crystal & space group & theory & density of states within about 0.2 eV of the Fermi energy [states/eV per atom] \\
\hline
GaRh$_{7}$ & Fm$\bar{3}$m, cubic & DFT (r2SCAN) & 1.000 \\